Task: estimate the HSE06 result for the (101) facet of ordered Mg2.5Zn0.5Cu2 (P4/mmm, no. 123) (film thickness 9.2 Å).
Answer: density of states within about 0.2 eV of the Fermi level 0.290 states/eV per atom

Q: What does AM05 give for intermetallic InBi (P-6m2, no. 187)?
A: The density of states within about 0.2 eV of the Fermi level is 0.518 states/eV per atom and the mean Fermi velocity is 10.68 10⁵ m/s.

Task: estimate the LDA result for the (010) facet of Ca2Cu2Si (calcium copper silicide) (C2/c, no. 15) (film thickness 11.0 Å).
Answer: density of states within about 0.2 eV of the Fermi level 0.462 states/eV per atom

Q: What does PBEsol give for the (110) surface of Mg3La4Y (P4/mmm) (10.9 Å film)?
A: The density of states within about 0.2 eV of the Fermi level is 1.388 states/eV per atom.

Q: What does LDA give for a (010) surface slab of intermetallic SrLa5Ag6 (approximately 8 Å thick, {110} in cubic notation, with gold replacing the outermost silver)?
A: The density of states within about 0.2 eV of the Fermi level is 1.030 states/eV per atom.

Q: What does BLYP give for a (001) film of Ta4Au (about 11 Å thick ({110} on the underlying cubic axes), with Nb for the outermost Ta)?
A: The density of states within about 0.2 eV of the Fermi level is 0.849 states/eV per atom.

Q: What does r2SCAN give for the (101) facet of intermetallic V8Mo (I4/mmm, no. 139) (film thickness 8.5 Å)?
A: The density of states within about 0.2 eV of the Fermi level is 1.353 states/eV per atom.

Task: estimate the PBEsol result for a (100) surface slab of intermetallic MnAu3 (~8 Å thick, outermost Au replaced by Pd).
Answer: density of states within about 0.2 eV of the Fermi level 0.360 states/eV per atom, spin polarisation near the Fermi level -0.27 % and largest spin moment on one atom 4.272 μB